Computed values

LaCo4Ni (space group P-6m2) by DFT-r2SCAN => maximum atomic magnetic moment μ_max 1.82 μB, magnetization 0.88 T, abs((N_↑ − N_↓)/(N_↑ + N_↓)) at E_F 61 %, E(lowest non-FM order) − E(FM) 37 meV per magnetic atom
BaYCuFeO5 (space group P4mm) by r2SCAN+U => calculated bandgap energy 0.45 eV
ScCoPdIn(100) surface (space group P4/nmm) by r2SCAN+rVV10 => WF 4.22 eV
Sc3Ni5Cu7Cd3 (space group P3m1) by DFT-r2SCAN => magnetic moment per atom 0.00 μB per atom
Cr5Ge (space group P42/mmc) by DFT-r2SCAN => magnetic moment per atom 0.00 μB per atom
LaFe4Si2 (space group I4/mmm) by DFT-r2SCAN => E_f -0.17 eV atom⁻¹
AlNbMoO7 (space group Cm) by r2SCAN+rVV10 => calculated minimum direct energy gap 0.71 eV
Lu6CdSnO12 (space group Pcca) by DFT-HSE06 => volumetric mass density 8.85 g/cc, formation energy ΔE_cp relative to the most competing phases 17 meV atom⁻¹
TiTaO4 (space group P21/c) by r2SCAN+U => E_f -3.21 eV atom⁻¹
Pb2ZrO5 (space group P21/c) by r2SCAN+rVV10 => E_f -2.11 eV atom⁻¹
In2Al3N5 (space group P21) by DFT-r2SCAN => volumetric mass density 5.18 g/cc, formation energy ΔE_cp relative to the most competing phases 15 meV atom⁻¹, E_coh 4.96 eV atom⁻¹
MgScHfTiO6 (space group R3), (01-12) surface by DFT-r2SCAN (remark: may be polar) => γ_surf 1.39 J m⁻²